Simulation summary

Formula; Symmetry; Method; Volume [Å³ per atom]
SrCu2O2; I41/amd; vdW-DF2; 16.2